Computed values

crystal, symmetry, system, method, result
GeO, P2_12_12_1, point defect Cl_{i}, "the study of a defect (r²SCAN, against HSE06's band edges)", "ΔHf of the defect at EF = E_VBM + Eg/2 in its most favorable growth limit 2.16 eV; formation energy of the interstitial with the Fermi level at midgap, referenced to the pure element 0.79 eV"
MgSc2S4 thiospinel, -, point defect H_{i}, "the study of a defect (r²SCAN+rVV10, against HSE06's band edges)", ΔHf of the defect at EF = E_VBM + Eg/2 in its most favorable growth limit 1.37 eV